Q: What does r²SCAN give for rhombohedral LiCuSb (R3̄m)?
A: The ratio of the second-greatest to the greatest of the three principal plasma energies is 1.

Q: What does r²SCAN give for tetragonal Sc₃Ti₂N₅ (I4/mmm)?
A: The ratio of the second-greatest to the greatest of the three principal plasma energies is 1, the mean ε2 of the transitions between bands from 800 to 2500 nm is 4.5, the mean absorption of a small sphere in water from 700 to 1350 nm is 26.0 μm² per μm³ and the mean absorption of a small sphere in water from 400 to 700 nm is 11.3 μm² per μm³.

Task: estimate the r2SCAN+rVV10 result for hexagonal Li₂PtN (P6/mmm).
Answer: ratio of the second-greatest to the greatest of the three principal plasma energies 0.23

Q: What does r²SCAN give for half-Heusler MgCuSn?
A: The ratio of the second-greatest to the greatest of the three principal plasma energies is 1.